Computed values

## Y2Pt6Al, (001) film, about 12 Å thick (on the ordered crystal's own axes), with Pd for the outermost Pt
PBEsol results
theoretical E_gap: 0.0 eV

## calcium cobalt antimonide (CaCoSb2) (P4/nmm), (100) surface plane, 8.5 Å thick film
HSE06 results
theoretical E_gap: 0.0 eV

## intermetallic Ba3Sr (P-6m2)
HSEsol results
theoretical E_gap: 0.0 eV

## intermetallic Ru2Co3, (001) slab, ~13 Å slab cut parallel to {110} of the cubic parent structure, with Ir occupying the outermost Ru sites
PBEsol results
theoretical E_gap: 0.0 eV

## indium gallium phosphide (In4GaP5) (I-4m2), (100) surface plane, 8.2 Å thick film
HSE06 results
theoretical E_gap: 1.9 eV
experiment: bulk Ga0.2In0.8P (alloy, F-43m): band gap = 1.54 eV (single crystal, 300 K, direct, absorption)

## In2CoNiSb2 (R3m)
r2SCAN results
theoretical E_gap: 0.0 eV

## scandium gallium nitride (Sc4GaN5) (Immm), (001) surface plane, 7.8 Å thick film
HSE06 results
theoretical E_gap: 1.3 eV

## intermetallic GaMgBi2 (P4/mmm)
AM05 results
theoretical E_gap: 0.0 eV

## GeSe3Sr(001) surface (C2/m), 14.1 Å thick film
HSE06 results
theoretical E_gap: 2.3 eV

## hafnium sulfide (HfS2) (C2/m)
optB88-vdW results
theoretical E_gap: 1.0 eV
experiment: HfS2 (P-3m1): band gap = 2.0 eV (indirect)

## AsN2SZr4(11-20) surface (P-6m2), 6.8 Å thick film
LDA results
theoretical E_gap: 0.0 eV

## intermetallic W8Mo (I4/mmm)
SCAN+rVV10 results
theoretical E_gap: 0.0 eV